Simulation summary

hydroxylated (111)-oriented slab of bixbyite In$_{2}$O$_{3}$ with 3.4 bridged OH groups per nm², surface In atom (bonded to 5 O, and to Cl of the adsorbate; 1.3 Å below the adsorbate-free surface's top heavy atom) beside reacted HCl (split into Cl (on In) and H (on O)), coverage 0.56 per nm²
functional: PBEsol ΔSCF on r²SCAN+rVV10 geometries
remark: its lab check passed, but had no case like this; other products may be lower
In 3d5/2 relative binding energy (substrate line set to zero): 0.52 eV

the reaction cyclo[CCCHCHCHCH]* → CHCHCHCCCH* on Si-terminated hexagonal MoSi2(10-11)
functional: harmonic transition-state theory on rev-vdW-DF2
remark: this method missed its lab check on barriers
log10 of the reverse rate coefficient in s⁻¹ at 300 °C: 2.6

crystalline BNH$_{3}$F$_{3}$, molecular crystal, space group Pbca, 8 formula units per primitive cell
functional: PBE0-D4//rev-vdW-DF2
remark: the same calculation in rev-vdW-DF2 missed its lab check on differences between like compounds; melting and decomposition are ignored; the molecule's bonding changes as it leaves the crystal
log10 of the vapor pressure in Pa at 25 °C: -5.2
log10 of the vapor pressure in Pa at 175 °C: 1.3
log10 of the vapor pressure in Pa at 225 °C: 2.6
log10 of the vapor pressure in Pa at 275 °C: 3.7
sublimation point at 1 Torr: 477 K

Ge$_{4}$SeS$_{3}$ [P$\bar{1}$, No. 2], O-on-S substitution, an ordered alloy, on the 2i site with 3 Ge neighbours at a mean 2.43 Å
functional: DFT-HSE06
remark: a charge may not be stable; a further charge may be stable
upper limit of the stable charge-state range: 0.00 e
lowest value of q among the stable charge states: -2 e

B4 Al$_{0.67}$Sc$_{0.33}$N with 4.17% As occupancy of the anion site, stress-free, one quasi-random Al32Sc16N46As2 cell, uniform polarization reversal through the layered hexagonal structure
functional: DFT (LDA)
remark: the same calculation in r2SCAN+rVV10 missed its lab check; real films switch at far lower fields
intrinsic E$_{c}$ from the steepest slope of the path (forward): 25.7 MV/cm
E$_{c}$ (intrinsic, max. path slope, backward): 26.2 MV/cm

diamond cubic silicon, substitutional As dopant neighboring an interstitial N atom, net spin 0 μB at charge +2 and 1 μB at charge +1
functional: HISS + one-dimensional multiphonon theory with HSE06 coupling
remark: one charge is never the lowest (negative U); the pair isn't bound at some charges; such values missed their lab check badly, and real capture can be far faster
direct nonradiative multiphonon hole capture cross section at T = 300 K, initial charge state +1: 1.6e-17 cm²

β-silicon nitride, Rh-on-Si substitution, charge -2, spin 3/2, about Cs symmetry, nucleus: N with 3 Si at 1.71 to 1.74 Å, 4.53 Å from the atom with the most spin
functional: r²SCAN on HSE06 geometries
remark: in a test radical the isotropic part was over 25% off the all-electron value
a$_{iso}$(¹⁴N): 1.55 MHz
dipolar hyperfine coupling T of ¹⁴N (A∥ = A$_{iso}$ + 2T): 0.27 MHz

gaseous GaMe2(OCH2CF3), name: dimethyl(2,2,2-trifluoroethoxo)gallium
functional: binary-encounter-Bethe (BEB) theory on G0W0 levels//ωB97X-D3(BJ)
remark: not checked against measurements
total electron-impact ionization cross section at 12 eV: 0.328 Å²
total electron-impact ionization cross section at 15 eV: 1.36 Å²
total electron-impact ionization cross section at 20 eV: 4.67 Å²
total electron-impact ionization cross section at 30 eV: 10.3 Å²
total electron-impact ionization cross section at 50 eV: 15.9 Å²
total electron-impact ionization cross section at 70 eV: 17.8 Å²

the reaction CH2C(O)CHC(CH2)O* + O* → CH2C(O)CHC(CH)O* + OH* on Ir(100)
functional: RPBE//rev-vdW-DF2
reaction barrier referenced to the separately adsorbed reactants: 1.22 eV

gaseous Si(NCO)3, name: tris(isocyanato)silicon
functional: binary-encounter-Bethe (BEB) theory on G0W0 levels//ωB97X-D3(BJ)
remark: not checked against measurements
total electron-impact ionization cross section at 70 eV: 15.7 Å²
total electron-impact ionization cross section at 100 eV: 16.0 Å²
total electron-impact ionization cross section at 200 eV: 13.5 Å²
total electron-impact ionization cross section at 500 eV: 8.29 Å²
total electron-impact ionization cross section at 1000 eV: 5.13 Å²

bare m-ZrO$_{2}$($\bar{1}$11) surface, ordered monolayer of the thiol C7H8S (R-SH → RS* + H*, R = benzyl, H* on a surface anion), 4.51 molecules per nm², 2 per cell
functional: rev-vdW-DF2
remark: this kind of calculation missed its lab check; such tilts were far too large; protons moved, so the layer isn't quite the equation's product
mean tilt angle θ of the tails relative to the surface normal: 18 deg

bare monoclinic HfO2(-111), one impact of a neutral 25 eV C atom, incident along the normal, on a line that passes 0.80 Å from O 1.2 Å below the top and 1.59 Å from Hf 1.2 Å below the top, slab at 0 K
functional: RPBE on r²SCAN geometries
remark: not checked against measurements; one trajectory, not a mean
net reaction energy of the C impact, relaxed slab with C and all ejecta at rest, against the untouched slab and free projectile: -3.13 eV

wurtzite gallium nitride, Ca-on-Ga substitution neighboring a Sc-on-Ga substitution, charge 0, spin 1/2, about C1 symmetry, nucleus: Ga with 4 N at 1.92 to 1.96 Å, 1.96 Å from the atom with the most spin, the lower in isotropic coupling's size of 2 such
functional: DFT-HSE06
e²qQ/h for ⁶⁹Ga: 22.3 MHz
quadrupole asymmetry parameter: 0.28
spin-up minus spin-down electron count in the atom's Voronoi cell: -0.008 electrons
l = 0 projected spin population in the atom's PAW sphere: -0.005 electrons
p-orbital spin population in the atom's PAW sphere: -0.012 electrons
d-projected spin magnetization within the atom's PAW sphere: 0.008 electrons

hydrolytic cleavage of the tin–oxygen bond of the SnO$_{2}$ model compound Sn(OH)$_{3}$-OSn(OH)$_{3}$ by H2O in an aqueous medium, 4 further explicit waters, in pure water, hydrolysis
functional: LC-ωPBE-D3(BJ)/SMD//B3LYP-D4
remark: this method missed its lab check; includes the metal's uptake of water; the metal may hold too few waters; forms with a further bridge, which can be much lower, were left out
Gibbs energy change ΔG for forming the prereaction complex from the separated reactants at 25 °C: -101.5 kJ mol⁻¹
Gibbs energy of the transition state relative to the separated reactants (Sn-O breaking and H transfer, 25 °C): -58.3 kJ mol⁻¹
G$_{rel}$ of the product complex (25 °C, reference: infinitely separated reactants): -76.0 kJ mol⁻¹

gaseous Ir(iPr-amd)(CO)2, name: dicarbonyl(N,N'-diisopropylacetamidinato)iridium
functional: G0W0@ωB97X-D3(BJ)//ωB97X-D3(BJ)
remark: not checked against measurements
E$_{B}$ of occupied level 1 (numbered from the HOMO, degenerate levels grouped): 7.6 eV
E$_{B}$ of occupied level 2 (numbered from the HOMO, degenerate levels grouped): 7.8 eV
E$_{B}$ of occupied level 3 (numbered from the HOMO, degenerate levels grouped): 8.6 eV
E$_{B}$ of occupied level 4 (numbered from the HOMO, degenerate levels grouped): 9.3 eV
E$_{B}$ of occupied level 5 (numbered from the HOMO, degenerate levels grouped): 9.8 eV
E$_{B}$ of occupied level 6 (numbered from the HOMO, degenerate levels grouped): 10.6 eV

titanium nitride [Fm$\bar{3}$m, No. 225], vacancy-mediated migration of Be, on Ti's site, paired with a vacancy of Ti
functional: optB86b-vdW on r²SCAN geometries
remark: not checked against measurements; activation energies built on it missed their lab check
migration barrier in all three dimensions: 3.06 eV
energy of the highest solute–vacancy exchange transition state above the lowest-energy solute–vacancy pair: 3.06 eV

interstitial Ga near the a-SiO$_{2}$/a-InGaZnO$_{4}$ interface (model 2), 2.3 Å into the amorphous SiO2 from interface 2, bonded to 4 O at charge +3, bonded to 1 O at charge +1, Fermi level at the VBM of amorphous InGaZnO4, against α-Ga
functional: DFT-HSE06
remark: one site in one model; a hybrid's energy for a metal is a doubtful reference; not checked against measurements
defect formation energy in charge state +1: -2.18 eV

regular O atom near the a-HfO$_{2}$/a-InGaZnO$_{4}$ interface, 5.6 Å into the amorphous HfO2 from interface 2, total charge +1, reaction: O-H → H on another O, sought towards the channel's middle
functional: HSE06 + transition-state theory with a kT/h prefactor
remark: one path at one site in one model; not checked against measurements
log₁₀ of the forward reaction rate (s⁻¹) including zero-point energy at 125 °C: 0.0
log₁₀ of the forward reaction rate (s⁻¹) including zero-point energy at 400 °C: 5.5
log10 of the ZPE-corrected reverse rate constant in s⁻¹ at 125 °C: -5.4
log10 of the ZPE-corrected reverse rate constant in s⁻¹ at 400 °C: 2.3

amorphous SiO$_{2}$ with a free OH coverage of 1.4 per nm², ligand transfer O* + TaF5 → O-TaF4* + F*, which hands F to a top Si atom (originally bonded to 4 O), 1.45 nm² cell
functional: transition-state theory on HSE06-D3(BJ)//r²SCAN+rVV10
remark: not checked against measurements; a higher saddle may lie on the way; a lower path may exist; one patch of a glass that a learned potential made; the barrier may be largely the molecule's release from another site; the site is in a strained three-membered ring; the surface is metastable, as it has a lower form
log10 r (r in s⁻¹ per free site) from the gas phase at 1 Torr, 250 °C: 0.5
log10 r (r in s⁻¹ per free site) from the gas phase at 1 Torr, 350 °C: 0.3
common logarithm of the elementary-step rate constant in s⁻¹ at 150 °C, referenced to the adsorbed state: -1.8
common logarithm of the elementary-step rate constant in s⁻¹ at 250 °C, referenced to the adsorbed state: 0.8
common logarithm of the elementary-step rate constant in s⁻¹ at 350 °C, referenced to the adsorbed state: 2.6

shorted MIM capacitor with a monoclinic (P21/c) Hf$_{0.5}$Zr$_{0.5}$O$_{2}$(001) dielectric and Ir(110) electrodes, 8 cation planes thick, ordered alloy, clamped to the polar phase's lattice, twofold axis a along the polar phase's long axis, fcc Ir strained to fit the film, abrupt single-domain model, planes counted from an interface, mean of both sides
functional: r²SCAN+rVV10
remark: not checked against measurements
mean cation Bader charge q$_{Bader}$ in cation plane 1: 2.53 e
mean cation Bader charge q$_{Bader}$ in cation plane 2: 2.66 e
mean cation Bader charge q$_{Bader}$ in cation plane 3: 2.66 e
mean cation Bader charge q$_{Bader}$ in cation plane 4: 2.66 e

a shorted capacitor of wurtzite Al0.67Sc0.33N (0001) between Al(111) electrodes, 8 cation planes thick, ordered alloy with zigzag chains of the rarer cation, fcc Al strained to fit the film, abrupt single-domain model, polarized from bottom to top, with one N moved from the film's outermost layer into the electrode at the bottom interface, one per 55 Å², neutral cell, planes counted from the interface that the polarization points away from
functional: r²SCAN+rVV10
remark: not checked against measurements; an electrode reconstructed
PDOS of cation plane 1 at the Fermi level: 0.047 per eV per cation
PDOS of cation plane 2 at the Fermi level: 0.0041 per eV per cation
PDOS of cation plane 3 at the Fermi level: 0.00058 per eV per cation
PDOS of cation plane 4 at the Fermi level: 0.00010 per eV per cation
PDOS of cation plane 5 at the Fermi level: 0.00015 per eV per cation
PDOS of cation plane 6 at the Fermi level: 0.00058 per eV per cation

bare Ta(110) slab, Si atom (in SiH2; bonded to 2 H, and to 3 Ta of the surface) of the adsorbed product of the step SiH2Cl* → SiH2* + Cl* (earlier: SiH2Cl2 dissociates at its bond to Cl), coverage 0.81 per nm²
functional: r²SCAN ΔSCF on r²SCAN+rVV10 geometries
remark: its lab check passed, but had no case like this; the product may have lower forms
Si 2p3/2 binding energy (referenced to the Fermi level, calibrated to one measured line): 98.81 eV

amorphous In-Zn oxide (In:Zn = 2:1), O atom (neighbours Zn at 2.00 Å (which has 4 O), In at 2.08 Å (3 O), In at 2.10 Å (4 O); 3.73 Å from the defect) at an O vacancy holding one H (charge 0; as H on metal; the missing O was bonded to 2 In and 2 Zn; nearest metals Zn at 1.8 Å, Zn at 2.1 Å, In at 2.5 Å, In at 2.8 Å and In at 3.1 Å)
functional: DFT-r2SCAN
remark: a learned potential made the glass; it may ionize in a larger cell; this form is never the stable one in HSE06
site-projected s spin magnetisation (PAW sphere): 0.008 electrons
p-orbital spin population in the atom's PAW sphere: 0.076 electrons

P substituting for Si at the coincidence interface of C54 TiSi2(001) with Ta-terminated WC-type TaN(0001), substituting on the most compressed Si site, one solute atom per 1.38 nm², matched at 7:19 surface cells, rotated by 4.2°, TaN strained by -1.2% and -1.8%, with a the shortest axis and c the longest
functional: DFT-r2SCAN
remark: not checked against measurements; an idealized interface, with no sites tried inside the TaN; the host has moments that may be an artifact
segregation energy relative to a substitutional site in bulk TiSi$_{2}$ (negative = favorable segregation): 0.01 eV

amorphous In-Ga-Zn oxide (In:Ga:Zn = 1:2:1), O atom (neighbours Ga at 1.91 Å (which has 3 O), In at 2.09 Å (6 O), In at 2.10 Å (6 O); 3.18 Å from the defect) at an O vacancy (charge 0; the missing O was bonded to 1 In and 2 Ga; nearest metals Ga at 1.5 Å, Ga at 1.8 Å, In at 2.9 Å, In at 2.9 Å and Zn at 3.2 Å)
functional: r²SCAN with half a core hole
remark: such values missed their lab check; a learned potential made the glass
ΔE$_{onset}$ (O K-edge XAS, relative to the same atom without the defect): -0.49 eV
ΔE$_{centroid}$ (O K-edge XAS, relative to the same atom without the defect): 0.02 eV

hafnium nitride [Fm$\bar{3}$m, No. 225], Cd-on-Hf substitution, rich limits set by the pure elements or spontaneous vacancies, ignoring other compounds
functional: PBEsol on r²SCAN geometries
remark: not checked against measurements
solution energy of Cd under Hf-rich conditions, relative to bulk Cd: 4.40 eV
solution energy of Cd under N-rich conditions, relative to bulk Cd: 2.51 eV

ZrSi2 [Cmcm], dissolved V, rich limits set by the pure elements or spontaneous vacancies, ignoring other compounds
functional: RPBE on r²SCAN geometries
remark: not checked against measurements
equilibrium E$_{a}$ for interstitial diffusion from the ground-state site, Zr-rich: 3.49 eV
equilibrium E$_{a}$ for interstitial diffusion from the ground-state site, Si-rich: 3.85 eV

Ru/o-ZrO$_{2}$/Ru stack in short circuit ((111)-oriented Pca2_1 film, (0001)-oriented metal), 6 cation planes thick, hcp Ru strained to fit the film, abrupt single-domain model, polarization counted from cubic fluorite, with 1 O added for each outermost cation at its top interface, polarized toward the top interface
functional: LDA on r²SCAN+rVV10 geometries
remark: not checked against measurements
internal electric field along the film normal (positive along the polarization): 2.9 MV/cm

α-alumina, Zn-on-Al substitution neighboring an O vacancy, charge +2, spin 1/2, about C1 symmetry
functional: DD-PBE0 on HSE06 geometries
integrated spin density summed over all Al sites: -0.02 electrons
integrated spin density summed over all O sites: 0.90 electrons
integrated spin density summed over all Zn sites: 0.12 electrons

amorphous oxide with a metal composition of In:Ga:Zn = 3:1:2, O atom (bonded to 2 In, 1 Ga and 1 Zn; 2.83 Å from the defect) at interstitial H (charge -1; as a hydroxyl; nearest metals Ga at 2.3 Å, In at 2.6 Å, In at 2.8 Å, In at 2.8 Å and Ga at 3.0 Å)
functional: DFT-r2SCAN
remark: not checked against measurements; a learned potential made the glass; it may ionize in a larger cell; metals trap two of the electrons, and in HSE06 such forms are almost never as stable as charge +1; without the cell's charged background, about 0.2 eV higher per unit of positive charge; with the core hole its sign may differ
O 1s binding energy shift in the initial-state approximation, relative to the O mean in the pristine film: 0.28 eV
defect-induced initial-state shift in the O 1s binding energy of the same atom: 0.01 eV

LaCl$_{3}$(10$\bar{1}$0), reaction La(CH3COO)2* + Cl* + CH3COOH(g) → La(CH3COO)3* + HCl(g) at a top La atom (originally bonded to 8 Cl), 1.96 nm² cell
functional: rev-vdW-DF2//r²SCAN+rVV10
remark: not checked against measurements
reaction energy of the ligand's uptake: -0.08 eV

bare Ge(100) slab with p(2×2) dimer buckling, surface Ge atom (bonded to 3 Ge, and to N of the adsorbate; 0.6 Å below the adsorbate-free surface's top heavy atom) beside intact adsorbed HNMe2, coverage 0.78 per nm²
functional: r²SCAN ΔSCF on r²SCAN+rVV10 geometries
remark: a 3p hole stands in for the 3d one
Ge 3d5/2 core ionization energy (relative to the vacuum level of the surface with no adsorbate, calibrated using one experimental peak): 34.16 eV
Ge 3d5/2 relative binding energy (substrate line set to zero): 0.36 eV
Ge 3d5/2 BE shift from the substrate line (initial-state part only): 0.21 eV
relaxation contribution to the Ge 3d5/2 chemical shift with respect to the substrate peak: 0.15 eV